First-principles data

Au1 Li1 Sb2 (space group C2/m) / r2SCAN / mean atomic volume: 22 Å3/atom
molybdenum diarsenide (MoAs2) (space group Cmc21) / PBEsol / bulk modulus B0: 158 GPa